Calculated properties

Formula  System  Theory  Remark  Result
Ru(0001) surface with a monolayer of hydrogen adsorbed at fcc hollow sites  surface Ru atom (bonded to 2 H and 9 Ru, and to F of the adsorbate; level with the adsorbate-free surface's top heavy atom; one of 3 alike) beside reacted XeF2 (split into Xe (with no bond to the surface), F (on Ru) and HF (with H from the slab, with no bond to the surface)), θ = 0.99 nm⁻²  PBEsol ΔSCF on r2SCAN+rVV10 geometries  its lab check passed, but had no case like this; other products may be lower  binding energy E_b of the ruthenium 3d5/2 level with respect to the Fermi energy after calibration to one experimental line 279.90 eV; Ru 3d5/2 binding energy shift relative to the substrate peak -0.10 eV
clean RuAl(110)  surface Ru atom (bonded to 6 Al and 4 Ru, and to P of the adsorbate; 0.1 Å above the adsorbate-free surface's top heavy atom) beside intact adsorbed PH3, θ = 1.00 nm⁻²  RPBE ΔSCF on r2SCAN+rVV10 geometries  its lab check passed, but had no case like this; its calibration, in a metal, may not carry over; at best metastable, as a reacted form is lower  binding energy E_b of the ruthenium 3d5/2 level with respect to the Fermi energy after calibration to one experimental line 278.97 eV